First-principles data

At the hybrid DFT (HSE06) level, Ba4SSb2 (I4/mmm) shows a calculated band gap Eg of 1.2 eV.
At the vdW-DF2 level, PdAgSb4 (P4/mmm) shows a DOS near EF (about ±0.2 eV) of 0.406 states/eV per atom.
According to r2SCAN+rVV10, Ag2CoI4 (P-42m) (120-degree spiral spin configuration) has a net magnetization of 0.0 μB/atom.
At the PET-OMat-S (machine-learned potential) level, Ir2Mo3NiSi3 (P3m1) shows a lowest optical phonon frequency at Γ (imaginary shown as negative) of 49.78 cm⁻¹.
At the hybrid DFT (HSE06) level, Co4NNi4 (I4/mmm) (ε_[001] = +2.4%, uniaxial) shows a net magnetization of 1.2 μB/atom.
According to DFT (LDA), cubic CaO3V (fixed SrVO3 cell) (remark: doubtful) has a maximum atom-resolved spin moment of 0.210 μB.
According to hybrid DFT (HSE06), TlSnSbBr6 (P312) (-2.4% biaxial strain in the (0001) plane) has a cell volume per atom of 39 A^3/atom.
At the HSE06+D3 level, Cd3F6S2Si (P-3m1) shows a density of 4.330 g/cm3, a mean distance to the closest neighbouring atom of 1.984 Å, a unit cell dimension a of 7.398 Å, a unit cell dimension c of 4.396 Å and an avg. NN distance at the Cd site (2 neighbors) of 2.383 Å.
At the optB88-vdW level, MnRh2Ga4 (P4/mmm) (remark: doubtful: it includes the strain energy of another functional's geometry) shows a formation energy of -0.4 eV/atom.
According to MACE-MPA-0 (machine-learned potential), Ba2TlPCl2 (P-6m2) (+1.5% biaxial strain in the (0001) plane) has a total energy per atom referenced to zero strain of 2.502 meV per atom and a mean in-plane stress σ∥ (positive = tensile) of 0.719 GPa.
According to DFT (r2SCAN), K2PRb (P4/mmm) (ordering with P4/mmm symmetry, 67% of pairs unlike) has a density of 2.232 g/cm3, a mean distance to the closest neighbouring atom of 3.374 Å, a unit cell dimension a of 8.700 Å and a unit cell dimension c of 7.653 Å.
At the optB88-vdW level, Ge2Ta (Pnma) shows a DOS near EF (about ±0.4 eV) of 0.477 states/eV per atom.